- Ir2Ti3Ge3 (space group P-62m), Ga-for-Ge substitution, 1 in every 9 substituted: r2SCAN+D3(BJ) energy of substitution 0.09 eV
- Mg5ZnO6 (space group R32), H substituting for O (site 1 of 3), 1 in 24: r2SCAN+rVV10 energy of substitution 6.99 eV
- Al4Ga2N3P3 (space group P3m1), In-for-Ga substitution (4-fold site), 1 in every 8 substituted: WC (remark: doubtful: it includes the strain energy of another functional's geometry) energy of substitution 1.24 eV
- Pd2Si (space group Fm-3m), Al substituting for Si, 1 in 8: r2SCAN+SOC energy of substitution -0.33 eV
- Bi2Se3O10 (space group C2/c), Ni substituting for Se (3-fold site), 1 in 6: r2SCAN (remark: doubtful: it includes the strain energy of another functional's geometry) energy of substitution 2.65 eV
- SnVHf10Sb4 (space group C2), Zr-for-Hf substitution (6-fold site), 1 in every 20 substituted: HSE06 energy of substitution -0.32 eV
- Sn2V5Ti (space group P-4m2), Ta-for-Ti substitution, 1 in every 4 substituted: r2SCAN+SOC energy of substitution 0.34 eV
- tetragonal SrHfO3 (space group I4/mcm), W substituting for Hf, 1 in 6: r2SCAN (remark: doubtful) energy of substitution 5.83 eV
- Au3TaSe4 (space group P-43m), Zr substituting for Ta, 1 in 4: HSE06 (remark: doubtful: it includes the strain energy of another functional's geometry) energy of substitution -0.74 eV
- MoNb2TaC2 (space group P3m1), Sn-for-Ta substitution, 1 in every 4 substituted: TM (remark: doubtful: it includes the strain energy of another functional's geometry) energy of substitution 2.66 eV
- In3B3P5As (space group P3m1), Ge-for-In substitution (site 2 of 3), 1 in every 9 substituted: r2SCAN+SOC energy of substitution 0.51 eV
- MoTa2Si2 (space group P4/mbm), Ge-for-Si substitution, 1 in every 12 substituted: r2SCAN energy of substitution 0.79 eV
- Sn2OF5 (space group C2/m), S substituting for O, 1 in 4: SevenNet-l3i5 (machine-learned potential) energy of substitution 2.98 eV
- Bi4ScSbTe9 (space group Cm), Ge-for-Bi substitution (site 3 of 4), 1 in every 12 substituted: rVV10 energy of substitution 0.58 eV
- Pd5Cu5B2 (space group F-43m), O substituting for B, 1 in 4: HSE06 (remark: doubtful: it includes the strain energy of another functional's geometry) energy of substitution 0.88 eV
- defect chalcopyrite Ga2ZnSe4 (space group I-4), In-for-Zn substitution, 1 in every 5 substituted: r2SCAN+D4+SOC (remark: doubtful: it includes the strain energy of another functional's geometry) energy of substitution 1.61 eV